DFT results

zirconium silicate (ZrSiO4) (I41/amd, No. 141), H interstitial (H_i), q = +1 by r2SCAN (remark: such values missed their lab check, which had only other elements) -> initial-state Zr 3d BE shift vs. pristine bulk (one atom, 2.6 Å from defect center) 0.44 eV, initial-state Zr 3d BE shift vs. pristine bulk (one atom, 2.9 Å from defect center) 0.44 eV, initial-state Zr 3d BE shift vs. pristine bulk (one atom, 3.0 Å from defect center) 0.28 eV
non-crystalline In–Ga–Zn oxide with [In]:[Ga]:[Zn] = 1:3:2, O atom (of a hydroxyl; neighbours Ga at 1.96 Å (which has 5 O), Zn at 2.21 Å (5 O); H at 0.966 Å; 0.97 Å from the defect) at interstitial H (charge -1; as a hydroxyl; nearest metals Ga at 2.4 Å, Zn at 2.6 Å, In at 2.9 Å, Zn at 3.0 Å and Zn at 3.0 Å) by HSE06 on r2SCAN geometries (remark: such values missed their lab check; a learned potential made the glass; metals trap two of the electrons, and in HSE06 such forms are almost never as stable as charge +1; includes a lasting rearrangement of the glass; the sign means little, as η is near 1) -> ¹⁷O quadrupolar coupling constant C_Q 7.19 MHz, η (EFG) 0.99
Si(100)-(2×1), with one H on each dimer atom, etch step (*O)2(*SiH)SiH + H2O2(g) → (*O)2SiH(OH) + *SiH(OH) (H2O2 breaking the Si-Si dimer bond; O inserted in two of its back bonds), 1.18 nm² cell by r2SCAN+rVV10 (remark: its electronic state is in doubt) -> ZPE correction to Ea (from the adsorbed state) -0.09 eV, change in zero-point energy from the separated reactants to the transition state -0.03 eV
c-boron phosphide, Ni-on-B substitution (NiB) by DD-RSH-CAM (remark: less sure for a partly filled d or f shell; this method missed its lab check) -> trap level Et − Ev (1+/0) 0.16 eV, trap depth Ec − Et (1+/0) 1.79 eV, trap level Et − Ev (0/1-) 0.97 eV, trap depth Ec − Et (0/1-) 0.98 eV
pentatitanium trisilicide (Ti5Si3) (P63/mcm, No. 193), Ru diffusion via vacancies, occupying the Ti lattice site, associated with a missing Ti atom by RPBE on r2SCAN geometries (remark: not checked against measurements) -> solute–vacancy binding energy (positive = attractive) 0.10 eV
β-Si3N4 (0001) facet functionalized with NH2 at 6.0/nm² and NH at 6.0/nm², surface N atom (bonded to Si, and to Mo of the adsorbate; accepting an H bond from N; level with the adsorbate-free surface's top heavy atom) beside the adsorbed product of the step N-H* + MoCl5 → N-MoCl4* + HCl, 0.67 nm⁻² coverage by r2SCAN ΔSCF on r2SCAN+rVV10 geometries (remark: its lab check passed, but had no case like this; the product may have lower forms) -> N 1s BE (vs. E_vac of the adsorbate-free surface, one-point calibration to experiment) 401.10 eV, N 1s chemical shift referenced to the substrate's own N 1s line 0.68 eV, initial-state part of BE(N 1s) − BE(substrate N 1s) 1.22 eV, final-state (screening) contribution to the N 1s binding energy shift from the substrate line -0.54 eV
gaseous PtI2, name: platinum diiodide by B2GP-PLYP-D3(BJ)//ωB97X-D3(BJ) (remark: not checked against measurements) -> adiabatic electron affinity (AEA) 3.51 eV
amorphous InGaZnO4 with 6.9 OH per nm², reaction O-H* + O-SiH2Cl* → (O)2SiH2* + HCl (later ligand exchange; following O-H* + SiH2Cl2 → O-SiH2Cl* + HCl; the grafted Si is bonded to one O of the surface), 1.16 nm² cell by ωB97M-V//r2SCAN+rVV10 (remark: r2SCAN+rVV10 missed its lab check on barriers; may be largely strain; one patch of a glass that a learned potential made) -> forward activation energy 0.68 eV, reverse barrier from an intermediate 0.76 eV, overall reaction barrier, maximum energy rise from any state to a subsequent state, including product desorption 0.68 eV
single gas-phase pair of neutral Li and Sc atoms, lowest-lying state found, central collision (b = 0), energy in the centre-of-mass frame by scalar-relativistic r2SCAN (remark: not checked against measurements) -> distance of closest approach at 1 eV 1.764 Å, distance of closest approach at 3 eV 1.484 Å, distance of closest approach at 10 eV 1.173 Å, distance of closest approach at 30 eV 0.919 Å, distance of closest approach at 100 eV 0.634 Å, distance of closest approach at 300 eV 0.419 Å
silanol-terminated SiO2 (α-cristobalite, (101) face) with 4.9 single ≡Si–OH sites per nm², C atom (bonded to 3 H and C; one of 5 alike) of intact adsorbed Nb(OEt)5, 0.61 nm⁻² coverage by HSE06 ΔSCF on r2SCAN+rVV10 geometries (remark: not checked against measurements) -> core-level C 1s binding-energy shift (relative to C bonded to 3 H and C in gaseous Nb(OEt)5) -0.55 eV
wurtzite CoO(0001) with 5.7 bridging OH per nm² (a model of cobalt's native oxide) versus methylated amorphous SiO2 (a model of SiOCH), with 2.8 Si-CH3 and 1.4 OH per nm², initial uptake of bis(ethylcyclopentadienyl)ruthenium after the inhibitor butanethiol (100 Pa; a full layer wherever it stays), partial pressure of the precursor: 10 Pa by transition-state theory on r2SCAN+rVV10 (no better than guessing on published processes) (remark: this method missed its lab check on sticking probabilities; first steps on ideal surfaces, not a film's selectivity; one patch of a glass that a learned potential made; the slab may have a lower form; this approach missed its lab check on selectivity; uptake on SiOCH may be too high; uptake on oxidised Co may be too low) -> log₁₀ of the uptake selectivity ratio, oxidized Co over SiOCH, at 250 °C -43.9, log₁₀ of the uptake selectivity ratio, oxidized Co over SiOCH, at 350 °C -37.7
reaction Ni(iPr-amd)2* → Ni(CH3CH(CH3)NC(CH2)NCH(CH3)CH3)(iPr-amd)* + H* on Ni/Si-terminated NiSi(111) precovered with 2.6 H per nm², 1.54 nm² cell, iPr-amd: N,N'-diisopropylacetamidinate by harmonic transition-state theory on optB88-vdW//rev-vdW-DF2 (remark: the same calculation in rev-vdW-DF2 missed its lab check on clean surfaces' barriers; the layer rearranges into a higher form than its reference, and a lower one may exist; may be too fast, as any rise to the separated fragments isn't counted) -> decadic logarithm of the reactive sticking coefficient at 300 °C in the absence of blocking by the layer 0.0
monoclinic gallium oxide, Cr-on-Ga substitution (CrGa), Ga site type: 6 × O at mean 2.00 Å, spin polarization 2 μB at q = +1 and 3 μB at q = 0 by DD-r2SCAN (remark: the host also self-traps holes; such barriers missed their lab check, and real ones can be far lower) -> height of the crossing point above the initial-state minimum in the configuration coordinate diagram, hole capture at q = 0 0.07 eV, Marcus hole-capture barrier, q = 0 0.05 eV
gaseous SnCl4(OH2) by PBE0-D3(BJ) -> shortest center-to-ligand Sn-Cl distance 2.295 Å, maximum Sn-Cl distance between the central atom and its ligands 2.319 Å, central-atom-to-ligand Sn-O distance 2.473 Å, IAO net atomic charge on the central tin atom 1.32 e, q(Sn) of the central atom from Bader analysis 2.13 e
AlN(0001)-(2×2) with N_ad atoms on an otherwise H-covered surface, reaction Cl* + H* → HCl(g) (recombinative desorption) at an adatom and the nearest rest atom (N-H and Al-Cl), 1.00 nm² simulation cell by ωB97M-V//r2SCAN+rVV10 (remark: not checked against measurements) -> reaction energy with products at infinite separation 5.03 eV
non-crystalline In–Ga–Zn oxide with [In]:[Ga]:[Zn] = 2:3:1, Ga atom (with a share of the trapped electrons; neighbours O at 1.84, 1.87 and 2.29 Å; nearest metal Ga at 2.48 Å; 1.45 Å from the defect) at an O vacancy (charge 0; the missing O was bonded to 1 In and 2 Ga; nearest metals Ga at 1.4 Å, Ga at 1.7 Å, In at 2.3 Å, Ga at 3.5 Å and Zn at 3.6 Å) by HSE06 ΔSCF on r2SCAN geometries (remark: not checked against measurements; a learned potential made the glass) -> gallium 2p core-level binding energy minus its mean value in the film without defects -0.03 eV
hydrogen-containing amorphous carbon (36 at.% H, cell formula C96H54), one CH4 molecule, min.-energy site, 1 cell, d(center–nearest atom) = 2.32 Å in pristine glass, min. contact d(H···H) = 1.84 Å by r2SCAN on r2SCAN+rVV10 geometries (remark: not checked against measurements; the glass is a bond-switching model) -> incorporation energy E_inc (free-gas reference, negative means bound) 0.69 eV
Br_S in free-standing monolayer 2H-MoS2 by r2SCAN+rVV10 + spin-orbit coupling (remark: such values missed their lab check) -> trap level Et − Ev (1+/0) 1.09 eV, trap depth Ec − Et (1+/0) 0.64 eV, charge-state transition energy E(+1/0) on the absolute vacuum scale -5.04 eV, trap level Et − Ev (0/1-) 1.96 eV, trap depth Ec − Et (0/1-) -0.23 eV, charge-state transition energy E(0/-1) on the absolute vacuum scale -4.17 eV
an O vacancy near the interface of amorphous Al2O3 on amorphous In3GaZn2O8, 0.4 Å into the amorphous In3GaZn2O8 from interface 1 by TASK (remark: one site in one model; shallow levels aren't counted; a lower structure may be missing) -> stable charge state q at EF = EV (amorphous In3GaZn2O8) 2 e, charge state of lowest formation energy at the conduction band minimum of amorphous In3GaZn2O8 0.00 e
molecular O2 at an interstitial site in a-In-Zn-O (In:Zn atomic ratio 5:1), at the edge of a void, where it stays an S = 1 O2 molecule at net charge 0, one O with no metal neighbor and the other attached to In at 2.46 Å by DD-PBE0 (remark: a learned potential made the glass; not checked against measurements, and a related check on crystals missed; one site in one model) -> effective correlation energy U 0.58 eV
ScAl7N8 (Cm, No. 8), Sn-on-Sc substitution (SnSc), ordered phase of the alloy by r2SCAN (remark: this charge state isn't settled) -> Q_Bader(Sn), q = +1 2.07 e, Q_Bader(Sn), q = -1 1.06 e
thermal ALD of Ru on Ru(10-15) using RuO4 and H2, doses: 10 Pa for 2 s then 100 Pa for 10 s, with 5 s purges by a mean-field microkinetic model on r2SCAN+rVV10//rev-vdW-DF2 (worse than guessing on published processes) (remark: this model missed its lab check; every site acts as a step edge in the model; no growth of Ru; that may be false, as this functional puts deposition too far uphill) -> net Ru gain per ALD cycle at a substrate temperature of 200 °C 0.0053 atoms/nm²
CH3N(ads) on RhAl(110) with Al/Rh termination by optB88-vdW//rev-vdW-DF2 (remark: the same calculation in rev-vdW-DF2 missed its lab check) -> formation energy referenced to gas-phase CH4, NH3 and H2 0.55 eV
substitutional La on the Zr site with a paired O vacancy at the 180° domain boundary on the (100) plane in polar Pca2₁ ZrO2, tetragonal mode preserved across the wall, polar layers in registry, charge state +1, defect pair at (0, 0, 0) and (0.25, -0.25, 0.25) in the nonpolar parent cell, 3-fold coordinated O site, one pair per 51 Å² of wall, wall motion with O remaining inside its cation tetrahedron by r2SCAN+rVV10 (remark: not checked against measurements; depends on the cell's width) -> barrier to domain-wall motion in the defect-free reference, same wall area 0.171 eV